Simulation summary

Calculations on Cs$_{2}$GeCl$_{6}$ (space group Fm-3m) with PBEsol yield a calculated band gap of 2.18 eV.
With PBEsol+D3, we obtain for Zn2SeTe (space group P-4m2) a calculated band gap of 0.97 eV. As measured, ZnSe0.5Te0.5 (alloy, F-43m) has a band gap of 2.12 eV.